Simulation summary

compound & system & method & remark & Si–N distance (attacked atom to leaving atom) [Å] & distance between the attacked Si and the Br of the molecule [Å] & separation of the migrating hydrogen from the molecule-derived bromine [Å] & d(N_leaving–H_transferred) [Å] \\
\hline
amorphous-phase Hf2Si2O5N2 & reaction Si-N + HBr → Si-Br + H-N of one molecule with one Si-N bond, at one 1.69 Å bond picked for a low transition state, with the attacked Si bonded to 3 O and 1 N, and the leaving N to 1 Si and 3 Hf at angles of 95°, 97° and 138° to the bond, in the product & r2SCAN+rVV10 & a learned potential made the glass; the molecule splits at another bond first; the attacked bond doesn't fully break & 1.76 & 2.37 & 3.23 & 1.04 \\